Formula	Symmetry	Functional	Permittivity at 633 nm (ε1)	Permittivity at 633 nm (ε2)
Al₆VTi	P4/mmm	DFT (r2SCAN)	18	23
Pd3Se8	R-3	DFT (r2SCAN)	1.3	13
La2AgSi2	P4/mbm	DFT (r2SCAN)	7.6	17
Hf2SiAs3	P-4m2	DFT (r2SCAN)	9.8	18
AlCuPd₂	Fm-3m	DFT (r2SCAN)	-7.2	11
VTiSb	I4/mmm	DFT (r2SCAN)	0.71	18
SnZrMg₁₄	P-6m2	DFT (r2SCAN)	-22	22
Fe₁₅Si	Pm-3m	DFT (r2SCAN)	-2.1	19
RuYLa	I4mm	r2SCAN+rVV10	1.6	20
GaPdCaSr	Amm2	DFT (r2SCAN)	-6.5	10
Ga₁₂Pt₆Ca	R-3m	DFT (r2SCAN)	4.5	32
Ga₂Cu₃Y	Cmmm	DFT (r2SCAN)	-1.3	16
Zn₃IrBa	Pm-3m	DFT (r2SCAN)	6.5	3.8
Al₂Cu₄ZrCa	P-6m2	DFT (r2SCAN)	3.4	18
PtPd₂NaSi₂	Imm2	DFT (r2SCAN)	-4.3	16
Ga₂Zn₂Au₂Ca	R-3m	DFT (r2SCAN)	-8.8	10
Ni₂BaGe	R-3m	DFT (r2SCAN)	-1.2	13
Y3CoGa3Sn2	P-62m	DFT (r2SCAN)	11	25
Ir₂RhRuLa₆	R3	DFT (r2SCAN)	4.9	19
SnIrLa₂	P2₁/m	DFT (r2SCAN)	0.59	11
Cu3AsS4	I-42m	DFT (r2SCAN)	8.9	5.3
Al₄Zn₃PdLa₂	P-4m2	DFT (r2SCAN)	-2.9	24
Mg3Ni2Ga9	Immm	DFT (r2SCAN)	-7.3	34
LaSrB₁₂	Fm-3m	DFT (r2SCAN)	6.1	0.91
Ba2Au4Ga3Si	P-4m2	DFT (r2SCAN)	-7.1	22
AlAg₃Mg₄	P4/mmm	DFT (r2SCAN)	-30	20
In₂Ag₂ScYLi₂	P-4m2	DFT (r2SCAN)	7.5	18
GaLaCaGe	Amm2	DFT (r2SCAN)	5.1	15
Cu₃Mg₉Y	C2/m	DFT (r2SCAN)	-14	19
Ta₅Ge₃B	P6₃/mcm	DFT (r2SCAN)	0.10	23
In₅La₂Ge	Pbam	DFT (r2SCAN)	-17	21
Ni₂CaSi	R-3m	DFT (r2SCAN)	-1.5	9.5